Simulation summary

With PBE0-D3(BJ), we obtain for the gas-phase reaction Ti(NMe2)4 + HF → TiF(NMe2)3 + HNMe2 (remark: not checked against measurements; the reactants first form a complex; the barrier from the reactants' complex may be much higher) a ΔH‡ (298 K), one step, relative to separated reactants of -43.6 kJ/mol and an entropy change from separated reactants to the transition state of one step (298 K, 1 bar) of -149 J/(mol K). With PBEsol on r2SCAN geometries, we obtain for neutral V<sub>Ta</sub> in TaSi<sub>2</sub> (tantalum disilicide) in P6<sub>2</sub>22, hexagonal (remark: not checked against measurements) a formation energy referenced to bulk Ta of 3.29 eV. Calculations on gaseous FeF2 (name: iron difluoride) with ωB97M-V//ωB97X-D3(BJ) yield an iron 3d content of the orbital vacated by vertical electron removal of 100 % and a root-mean-square (RMS) radius of the orbital from which the electron is removed in vertical ionization of 0.7 angstrom. With transition-state theory on ωB97M-V//r2SCAN+rVV10, we obtain for (cyclopentadienyl)tris(dimethylamido)hafnium adsorbed on a full inhibitor layer of pivalic acid (bound by tBuCOOH + NH2* → C5H9O2* + NH3; 3.4 per nm²) on NH<sub>2</sub>/NH-terminated amorphous Si<sub>3</sub>N<sub>4</sub> (4.3 NH<sub>2</sub>/nm², 4.3 NH/nm²) (1.16 nm² cell, gas at 10 Pa) (remark: not checked against measurements; one patch of a glass that a learned potential made; the slab has a lower form; with estimated vibrations) a lg θ<sub>eq</sub> for molecular adsorption at 250 °C, with no reactions considered of -7.7. With GGA-PBEsol, we obtain for ZrO<sub>2</sub>:Ba,Mo (6.25 and 6.25 cat%, respectively) in the monoclinic P21/c phase (stress-free, one quasi-random Zr28Ba2Mo2O64 cell) (remark: not checked against measurements) a one third of the trace of the optical dielectric tensor of 5.43. Calculations on gas-phase TaF<sub>3</sub>Cl<sub>2</sub> fragmenting into TaF<sub>2</sub>Cl<sub>2</sub> and atomic fluorine with r2SCAN-D4//ωB97X-D3(BJ) (remark: not checked against measurements) yield a ΔE<sub>diss</sub>(0 K) of 5.85 eV. Calculations on a Si atom (in Cl2HSi; bonded to H and 2 Cl, and to Ni of the surface) of reacted SiHCl3 (split into Cl2HSi (on Ni) and Cl (on Al and Ni)) on clean (110) surface of NiAl (coverage 1.08 per nm²) with RPBE ΔSCF on r2SCAN+rVV10 geometries (remark: its lab check passed, but had no case like this; other products may be lower) yield a BE(Si 2p3/2) relative to the Fermi edge with single-line experimental calibration of 100.97 eV. Calculations on an O atom (bonded to 2 Ga and 1 Zn; 2.52 Å from the defect) at an O vacancy (charge 0; the missing O was bonded to 3 Ga; nearest metals Ga at 1.7 Å, Ga at 1.9 Å, Ga at 2.4 Å, Ga at 2.8 Å and Zn at 3.3 Å) in amorphous InGaZnO4 (cooled at 3 K/ps) with HSE06 on r2SCAN geometries (remark: such values missed their lab check; a learned potential made the glass) yield an electric quadrupole coupling constant C_Q of the O-17 nucleus of 4.88 MHz. With harmonic transition-state theory on rev-vdW-DF2, we obtain for the reaction RhCp(CO)2* + H* → Rh(CO)2* + CpH* on Rh(111) precovered with 12.7 H per nm² (1.57 nm² cell) (remark: this method missed its lab check on clean surfaces' barriers; the barrier may be too high, as the path starts above the reactants' lowest state; no saddle was found on the path; may be too fast, as any rise to the separated fragments isn't counted) a log10 of the forward rate constant in site⁻¹ s⁻¹ at 200 °C and unit coverages of -11.8, a log10 of the forward rate constant in site⁻¹ s⁻¹ at 300 °C and unit coverages of -7.0 and a log10 of the forward rate constant in site⁻¹ s⁻¹ at 400 °C and unit coverages of -3.6. With scalar-relativistic r2SCAN, we obtain for the isolated neutral Cs–Tl diatomic system (lowest electronic state found, the interaction energy over the bare nuclei's repulsion) (remark: not checked against measurements; lacks spin-orbit coupling, which matters here) an interatomic screening function at 2 Å separation of 0.000291, an interatomic screening function at 2.2 Å separation of 0.000157, an interatomic screening function at 2.4 Å separation of 7.58e-05, an interatomic screening function at 2.6 Å separation of 2.74e-05, an interatomic screening function at 2.8 Å separation of -7.17e-07 and an interatomic screening function at 3 Å separation of -1.57e-05. Calculations on gaseous TiCl2(OEt)⁺ (singlet, cation of: dichloro(ethoxo)titanium) with ωB97X-D3(BJ) yield a Ti Hirshfeld charge of 0.86 e, a Hirshfeld charge q(Cl) per atom of -0.01 e and a Hirshfeld partial charge of the ethoxo group of 0.15 e. Calculations on the reaction W(CO)6 → W(CO)5* + CO at a full inhibitor layer of (dimethylamino)trimethylsilane (bound by SiMe3(NMe2) + H* → SiC3H9* + C2H7N; 2.7 per nm²), less one molecule per cell, on amorphous Al<sub>2</sub>O<sub>3</sub> with 7.2 OH per 100 Å² of surface (1.11 nm² cell, gas at 10 Pa) with transition-state theory on r2SCAN+rVV10 (remark: not checked against measurements; one patch of a glass that a learned potential made; the slab has a lower form; with estimated vibrations) yield a log10 of the site-normalized net reaction rate in s⁻¹ at 150 °C, with competing channels neglected of -11.3, a log10 of the site-normalized net reaction rate in s⁻¹ at 250 °C, with competing channels neglected of -9.5 and a log10 of the site-normalized net reaction rate in s⁻¹ at 350 °C, with competing channels neglected of -8.2.